Task: estimate the BLYP result for IrPtRh2 (P2/m) (remark: doubtful: it includes the strain energy of another functional's geometry).
Answer: energy of mixing ΔE$_{mix}$ (reference states: IrRh and PtRh, both in space group R$\bar{3}$m) 27.19 meV atom⁻¹